Simulation summary

Q: What does r²SCAN give for K4CdAs2 (space group R-3m, rhombohedral)?
A: The G is 8 GPa and the E-modulus is 20 GPa.